Calculated properties

Task: estimate the PBE+D3(BJ) result for a nanosheet of trigonal HfSeTe [P3m1] (2 layers).
Answer: cleaving energy 0.4 J/m2

Task: estimate the PET-OMAD-S (machine-learned potential) result for Al6P2SbAs3 [Cm].
Answer: bulk elastic modulus 69 GPa